Simulation summary

| Crystal | Space group | System | Functional | Remark | Heat of formation [eV per atom] |
|---|---|---|---|---|---|
| Pb2AgMgLa4 | P4/nmm, no. 129 | 2/2 superlattice | DFT-PBEsol | - | -0.41 |
| Co4NbTa | F-43m, no. 216 | 1/1 superlattice | TM | - | -0.18 |
| NiCoIr2Sc4 | R-3m, no. 166 | 1/1 superlattice | DFT-HSE06 | - | -0.80 |
| Y5B | R-3m, no. 166 | - | DFT-PBEsol | - | 0.05 |
| chalcopyrite CuBSe2 | I-42d, no. 122 | - | DFT-PBEsol | - | -0.13 |
| Sc2SeSF2 | P4mm, no. 99 | 1/1 superlattice | DFT (LDA) | doubtful: it includes the strain energy of another functional's geometry | -2.98 |
| AlGa3Sr | I4mm, no. 107 | - | vdW-DF | doubtful: it includes the strain energy of another functional's geometry | -0.39 |
| Fe2Pt2NiAuCu2 | P-4m2 | 2 + 2 superlattice | MS1 | - | -0.19 |